MgZnSe2 in P-4m2, tetragonal, nickel dopant on a magnesium site, ordered phase of the alloy by r²SCAN+rVV10 → distance from the Ni atom to its nearest neighbour, Se (charge +1) 2.37 Å, displacement of the Ni atom from the lattice site (charge +1) 0.01 Å, distance from the Ni atom to its nearest neighbour, Se (charge 0) 2.41 Å, displacement of the Ni atom from the lattice site (charge 0) 0.13 Å, distance from the Ni atom to its nearest neighbour, Se (charge -1) 2.40 Å, displacement of the Ni atom from the lattice site (charge -1) 0.03 Å
reaction Ni(Me-amd)2(g) + 2 N2H4(g) → Ni(s) + 8 HCN(g) + 9 H2(g), Me-amd: N,N'-dimethylacetamidinate by rev-vdW-DF2 (remark: this method missed its lab check, putting depositions too far uphill) → electronic reaction energy 11.45 eV, reaction free energy with each gas at 1 bar (200 °C) -0.26 eV, reaction free energy with each gas at 1 bar (300 °C) -2.18 eV, reaction free energy with each gas at 1 bar (400 °C) -4.13 eV